[r2SCAN] N vacancy plus H close to the interface between Al2O3 and the (0001) face of Al0.25Ga0.75N, 1.5 Å deep in Al0.25Ga0.75N, interface 1, Ga-face (0001) Al0.25Ga0.75N/Al2O3 (remark: one site in one model; shallow levels aren't counted; the passivant doesn't stay bonded at the defect; includes a wider rearrangement of the stack; its depth differs with its charge): equilibrium trap charge state with the Fermi level at E_v of Al0.25Ga0.75N = 4 e, q (E_F at Al0.25Ga0.75N CBM) = 0.00 e
[ωB97X-D3(BJ)] gaseous Sb(tBu)Cl2⁺, doublet, cation of: (tert-butyl)dichloroantimony: Sb(center)–C(ligand) distance = 2.453 angstrom, Sb(center)–Cl(ligand) distance = 2.276 angstrom, smallest carbon–antimony–chlorine angle = 99 °, maximum C-Sb-Cl angle = 100 °, ∠Cl–Sb–Cl = 99 °